First-principles data

[DFT (r2SCAN)] IrLaO6Ra2 in Fm-3m, cubic: 2p orbital population per O atom (occupied states) = 5.0, centroid of the occupied O 2p PDOS (EF = 0) = -3.45 eV
[r2SCAN+U+rVV10] K2Ni(CO3)2·4H2O in P21/c: m*_DOS (electrons) = 15 m_e, effective DOS Nc (T = 300 K) = 1.5e+21 cm⁻³, energy of the next same-spin conduction band above the lowest conduction band = 0.00 eV, ΔE from CBM to opposite-spin CBM = 0.58 eV, hole effective mass = 18 m_e, valence band DOS mass = 11 m_e
[DFT (r2SCAN)] WB2 (tungsten diboride) in R-3m, rhombohedral: mean imaginary part of the interband dielectric function from 800 to 2500 nm = 28
[DFT (r2SCAN)] CMo6Ni6 in Fd-3m, cubic: ratio of absorption cross-section to particle volume for a small sphere suspended in water at wavelengths of 400 to 700 nm = 10 μm²/μm³, ratio of absorption cross-section to particle volume for a small sphere suspended in water at wavelengths of 700 to 1350 nm = 2.9 μm²/μm³
[DFT (r2SCAN)] Au3Ba4Ga in Pmm2, orthorhombic: electric field gradient Vzz at Ga = 4.06 ×10²¹ V/m², ηQ(Ga) = 0.65, magnitude of the Ga quadrupole coupling constant = 16.8 MHz, highest ν_NQR(Ga) = 8.96 MHz
[DFT (r2SCAN)] AsO3Y in P21/m, monoclinic: 4d orbital population per Y atom (occupied states) = 1.1, mean energy of the filled yttrium 4d states measured from the valence band edge = -3.63 eV, 4s orbital population per As atom (occupied states) = 1.1, mean energy of the filled arsenic 4s states measured from the valence band edge = -7.45 eV, 4p orbital population per As atom (occupied states) = 1.7, mean energy of the filled arsenic 4p states measured from the valence band edge = -4.45 eV
[DFT (r2SCAN)] BiGaO3 in Pnma: mean Bader charge on bismuth atoms = 1.97 e, mean Bader charge on gallium atoms = 2.00 e, mean Bader charge on oxygen atoms = -1.32 e
[DFT (r2SCAN)] O6RhSr2Zn in R-3, rhombohedral: largest sphere-integrated spin magnetic moment = 1.24 μB
[DFT (r2SCAN)] Al5Ca4InSr in P-6m2, hexagonal: 5s orbital population per In atom (occupied states) = 1.6, centroid of the occupied In 5s PDOS (EF = 0) = -4.98 eV, 5p orbital population per In atom (occupied states) = 3.3, centroid of the occupied In 5p PDOS (EF = 0) = -0.87 eV, 3p orbital population per Al atom (occupied states) = 2.7, centroid of the occupied Al 3p PDOS (EF = 0) = -2.54 eV
[DFT (r2SCAN)] Ge2O4Sn in P42/mbc, tetragonal: formation energy = -1.44 eV per atom
[r2SCAN+rVV10] Al2SbP in I-42d: mean energy of the filled phosphorus 3p states measured from the valence band edge = -3.13 eV
[DFT (r2SCAN)] Au2Hg3Sc3 in P-62m, hexagonal: unscreened Drude ħω_p = 4.74 eV, unscreened plasma energy (minimum over polarisation directions) = 3.79 eV, energy of the lowest-lying plasmon = 5.29 eV, localized surface plasmon resonance quality factor −ε1/ε2 at 633 nm = 0.22, absorptance averaged over the solar spectrum in the opaque limit = 38 %, T_lum (film thickness 10 nm) = 30 %
[DFT (r2SCAN)] In3IrY4 in P4/mmm, tetragonal: μ0M = 0.008 T, P(EF) = -4 %
[r2SCAN+U] O10TlV4 in P-1, triclinic: 2p orbital population per O atom (occupied states) = 4.7, mean energy of the filled oxygen 2p states measured from the valence band edge = -4.08 eV
[r2SCAN+rVV10 shifted to the HSE06 gap] Cs2Pd3Po4 in Fmmm, orthorhombic: calculated optical absorption onset relative to Eg = 0.22 eV, threshold energy for direct absorption of 10 per micrometer = 1.48 eV, α_direct at λ = 589 nm = 46 per μm, limiting efficiency of a 0.5-micrometre-thick solar cell based on the direct absorption spectrum = 18.0 %
[DFT (r2SCAN)] AgGaO8Se2 in C2/m, monoclinic: single-crystal elastic constant C46 = 7.9 GPa
[DFT (r2SCAN)] EuGe4LaPt2 in Amm2, orthorhombic: average volume per atom = 21.0 Å³ per atom
[DFT (r2SCAN)] FeNi5Al6 in Cmmm: ⟨V_Bader⟩(Fe) = 18.7 Å3, ⟨V_Bader⟩(Ni) = 17.6 Å3, ⟨V_Bader⟩(Al) = 5.8 Å3
[r2SCAN+rVV10] SnS2O6F2 in P21/c: valence band DOS mass = 2.4 m_e, effective density of states at the valence band edge at 300 K = 9.5e+19 cm⁻³, splitting of the top two valence bands = 0.00 eV
[DFT (r2SCAN)] O5Rb5Sb in C2/c, monoclinic: mean Bader charge on rubidium atoms = 0.82 e, mean Bader charge on antimony atoms = 2.80 e, mean Bader charge on oxygen atoms = -1.38 e
[r2SCAN+rVV10 shifted to the HSE06 gap] N2Te3Y4 in Pnna, orthorhombic: static refractive index n(0) = 2.72, high-frequency dielectric constant = 7.38, optical constant n at 589 nm = 3.00, long-wavelength birefringence = 0.152, refractive-index anisotropy at 589 nm = 0.244, threshold energy for direct absorption of 1 per micrometer = 2.58 eV
[r2SCAN+rVV10] AgMnP2S6 in C2, monoclinic (remark: elastically unstable): single-crystal elastic constant C11 = 105 GPa, single-crystal elastic constant C12 = 38.9 GPa, single-crystal elastic constant C13 = 7.1 GPa, single-crystal elastic constant C22 = 93.6 GPa, single-crystal elastic constant C23 = 7.1 GPa, single-crystal elastic constant C33 = 33.5 GPa
[DFT (r2SCAN)] Al3MnSi2Zr3 in P-62m, hexagonal: average volume per atom = 16.8 Å³ per atom
[hybrid DFT (HSE06)] EuBeH4 in Pnma: calculated band gap = 1.87 eV